{"formula": "Rh4SrB4", "sg": "P42/n", "xc": "r2SCAN", "permittivity at 633 nm (ε1)": 7.4, "permittivity at 633 nm (ε2)": 19}